dititanium nitride (P4_2/mnm), S in an interstitial position, most stable site, S takes a site of N and pushes that atom out, S next to 6 Ti, host N displaced off the lattice sites by r²SCAN -> shortest S-Ti distance 2.23 Å, distance of S from the nearest ideal N site (a vacated one) 0.03 Å